We ran r2SCAN-D4//ωB97X-D3(BJ) on the gas-phase dissociative ionization e⁻ + BMeEt → BEt⁺ (rearranged) + CH3 + 2 e⁻ (remark: not checked against measurements) and found that its thermochemical threshold at 0 K is 11.46 eV.